At the HSE06 ΔSCF on r2SCAN+rVV10 geometries level, a C atom (bonded to 3 H and N; C-N 1.45 Å; one of 6 alike) of intact adsorbed Hf(NMe2)4 on Cl:Si0.5Ge0.5(100)-(2×1) with both atoms of every dimer singly Cl-terminated (areal coverage of 0.82 per square nanometer) (remark: not checked against measurements; one random arrangement of the alloy; at best metastable, as a reacted form is lower) shows a C 1s binding-energy shift relative to gas-phase Hf(NMe2)4 (C bonded to 3 H and N), averaged over 8 atoms of this kind of 0.10 eV. At the HSE06 ΔSCF on r2SCAN+rVV10 geometries level, a C atom (in a molecule with no bond to the surface; bonded to 3 H and C; one of 3 alike) of intact adsorbed (3-aminopropyl)triethoxysilane on hydroxylated α-Al2O3(0001), with 15.3 bridging OH per nm² (coverage 0.73 per nm²) (remark: not checked against measurements) shows a core-level C 1s binding-energy shift (relative to C bonded to 3 H and C in gaseous APTES) of -0.25 eV. At the RPBE ΔSCF on r2SCAN+rVV10 geometries level, a C atom (bonded to H, 2 C and Co; C-C 1.50 to 1.51 Å, C-Co 2.02 Å) of intact adsorbed CoCp2 on clean Ir(111) (areal coverage of 0.98 per square nanometer) (remark: not checked against measurements; partly dissociated, with a bond stretched by over 18%; may be in another magnetic state) shows a shift in C 1s core ionisation energy (binding energy plus adsorbate-free surface work function) relative to carbon attached to 4 H in CH4 gas of -2.06 eV. At the HSE06 ΔSCF on r2SCAN+rVV10 geometries level, a C atom (in C4F5; bonded to 2 F and C; C-F 1.31 Å, C-C 1.33 Å) of reacted hexafluorobutadiene (split into C4F5 (on Si) and F (on Si)) on fluorine-passivated Si(100)-2×1 surface with a single F on every dimer atom (areal coverage of 0.85 per square nanometer) (remark: not checked against measurements; other products may be lower) shows a C 1s binding energy minus that of C bonded to 2 F and C in gaseous C4F6 of -1.24 eV. At the PBEsol ΔSCF on r2SCAN+rVV10 geometries level, a C atom (in a molecule with no bond to the surface; bonded to 3 H and C; one of 3 alike) of intact adsorbed (3-aminopropyl)triethoxysilane on α-cristobalite SiO2(101) with 4.9 single silanols per nm² (coverage 0.61 per nm²) (remark: not checked against measurements) shows a core-level C 1s binding-energy shift (relative to C bonded to 3 H and C in gaseous APTES) of -0.18 eV. According to r2SCAN ΔSCF on r2SCAN+rVV10 geometries, a C atom (in C4H10AlO; bonded to 3 H and Al) of the adsorbed product of the step O-H* + AlMe2(OiPr) → O-AlMe(OiPr)* + CH4 on hydroxylated (001) surface of monoclinic ZrO2 with 7.5 bridging OH groups per nm² (areal coverage of 0.93 per square nanometer) (remark: not checked against measurements; the product may have lower forms) has a C 1s BE shift from the gas-phase DMAI value for C with bonds to 3 H and Al of -1.43 eV, an initial-state part of the C 1s shift (relative to C bonded to 3 H and Al in gaseous AlMe2(OiPr)) of -0.35 eV and a screening contribution to the C 1s CLS vs. C bonded to 3 H and Al in gas-phase dimethylaluminum isopropoxide of -1.08 eV. At the HSE06 ΔSCF on r2SCAN+rVV10 geometries level, a C atom (in CH3; bonded to 3 H, and to Ga of the surface) of reacted AlMe2(OiPr) (split into C4H10AlO (on Ga and O) and CH3 (on Ga)) on bare β-Ga2O3(010) (coverage 0.73 per nm²) (remark: not checked against measurements; the surface is metastable, as it has a lower form; other products may be lower) shows a C 1s BE shift from the gas-phase DMAI value for C with bonds to 3 H and Al of -0.08 eV. According to r2SCAN ΔSCF on r2SCAN+rVV10 geometries, a C atom (bonded to 3 H and C; one of 2 alike) of intact adsorbed AlMe2(OiPr) on pristine β-Si3N4(0001) (areal coverage of 0.67 per square nanometer) (remark: not checked against measurements; the surface is metastable, as it has a lower form; at best metastable, as a reacted form is lower) has a C 1s BE shift from gas-phase Al(CH3)2(OiPr) (reference atom: C bonded to 3 H and C) of 0.77 eV, an initial-state part of the C 1s shift (relative to C bonded to 3 H and C in gaseous AlMe2(OiPr)) of 1.73 eV and a ΔBE_fs(C 1s) relative to C bonded to 3 H and C in gas-phase AlMe2(OiPr) of -0.96 eV.